First-principles data

Within B3LYP-D4/C-PCM, the aqueous-phase hydrolysis of the Si-O linkage by water in the Si(OSiH3)(OH)2-OSiH3 cluster representing SiO2 (+2 explicit H2O, pure H2O, associative) (remark: this method missed its lab check) is found to have a Gibbs energy rise at 25 °C (between the two points that set ωB97M-V's barrier) of 100.7 kJ/mol.
Within B3LYP-D4/C-PCM, the wet-etch step in which aqueous OH⁻ with N(CH3)4⁺ cleaves the Ge-Ge bond of Ge(OH)3-GeH3 (cluster model of Ge) (3 extra explicit H2O, [preassociated etchant] = 1 M, associative mechanism) (remark: this method missed its lab check; ωB97M-V's barriers for Ge and SiGe are far above those from measured etch rates) is found to have a Gibbs energy rise at 25 °C (between the two points that set ωB97M-V's barrier) of 77.6 kJ/mol.
Within B3LYP-D4/C-PCM, the aqueous-phase hydrolysis of the Y-O linkage by water in the Y(OH)2(H2O)-OY(OH)2(H2O) cluster representing Y2O3 (3 extra explicit H2O, pure water, hydrolysis reaction) (remark: this method missed its lab check; the metal has fewer neighbors than in many solids, so may react far more easily than its film; the metal may hold too few waters; ωB97M-V's barriers on metals are below measured ones; forms with a further bridge, which can be much lower, were left out) is found to have a Gibbs energy rise at 25 °C (between the two points that set ωB97M-V's barrier) of 39.6 kJ/mol.
Within B3LYP-D4/C-PCM, the aqueous cleavage of the Si-Si bond of Si(SiH3)F2-SiH3 (a cluster model of silicon) by water (1 further explicit water, in pure water, direct path with no adduct) (remark: this method missed its lab check) is found to have a Gibbs energy rise at 25 °C (between the two points that set ωB97M-V's barrier) of 123.9 kJ/mol.
Si–Si scission by aqueous HF/H3O⁺ in Si(SiH3)2F-SiH3 (Si cluster model) (3 extra explicit H2O, [preassociated etchant] = 1 M, associative mechanism) was studied in B3LYP-D4/C-PCM (remark: this method missed its lab check), where its Gibbs energy rise at 25 °C (between the two points that set ωB97M-V's barrier) equals 147.9 kJ/mol.
Within B3LYP-D4/C-PCM, the breaking of the silicon-silicon bond in Si(SiH3)(OH)2-SiH3 (a molecular model of silicon) by HF under aqueous conditions (plus 2 explicit H2O, etchant conc. 1 M, proceeding associatively) (remark: this method missed its lab check) is found to have a Gibbs energy rise at 25 °C (between the two points that set ωB97M-V's barrier) of 99.3 kJ/mol.
Within B3LYP-D4/C-PCM, the aqueous oxidation of the Ge-Si bond of Ge(OH)-Si at a corner of a ten-atom cage cut from silicon and capped with H, as on a (111) face, with Si elsewhere (a cluster model of SiGe) by peracetic acid (3 extra explicit H2O, [etchant] = 1 M, multistep oxidation pathway) (remark: this method missed its lab check; ωB97M-V's barriers for Ge and SiGe are far above those from measured etch rates) is found to have a Gibbs energy rise at 25 °C (between the two points that set ωB97M-V's barrier) of 70.1 kJ/mol.
water attack on Si(OH)3-F with Si–F bond rupture in aqueous media (+4 explicit H2O, pure H2O, associative) was studied in B3LYP-D4/C-PCM (remark: this method missed its lab check), where its Gibbs energy rise at 25 °C (between the two points that set ωB97M-V's barrier) equals 64.7 kJ/mol.